Calculated properties

Calculations on monoclinic Lu2Re2Si2C (space group C2/m) with r²SCAN yield a calculated density of 11.47 g/cm^3, a formation energy with respect to competing phases of -51 meV per atom, a cohesive energy Ec of 6.47 eV atom⁻¹ and a DOS at EF of 0.49 per eV per atom. With r²SCAN, we obtain for Rb2Ca9Se9 (space group P4/nmm) a ΔEf of -2.05 eV atom⁻¹. With GGA-PBE, we obtain for rhombohedral Li7Si2B (space group R-3m) a volume of 12.8 Å³/atom. With r2SCAN+U, we obtain for monoclinic K2CoGaO4 (space group C2) a volume of 14.9 Å³/atom.